Crystal, Symmetry, Theory, Effective electron mass m_n* in the direction of lowest mass [m_0], m*_e along the heaviest axis [m_0], DOS effective mass of electrons m_de [m_0], Interband spacing to the next-higher band at the electron band edge [eV], Minimum CB to CB+1 separation ΔE_min around the CBM [eV], Direction-averaged hole mass [m_0]
Zn3Be2Te5, C2, "a calculation of effective masses (r2SCAN on HSE06's structure, without spin-orbit coupling)", 0.27, 1.23, 0.69, 0.41, 0.13, 0.53